First-principles data

Q: What does HSE06+D3 give for AlSiTe$_{3}$ [R$\bar{3}$, No. 148]?
A: The computed bandgap is 1.69 eV.